Calculated properties

crystal & symmetry & functional & remark & highest-frequency Γ mode without LO–TO splitting [cm⁻¹] \\
\hline
Hf$_{2}$TiGeO$_{8}$ & Cmmm, #65 & DFT (PBEsol) & without LO-TO splitting & 799 \\